First-principles data

[DFT-PBEsol] AuCoSi2(010) slab (space group Pmn21, No. 31), 11.0 Å film: near-Fermi-level density of states (DOS, window half-width ≈ 0.2 eV) = 0.353 states/eV per atom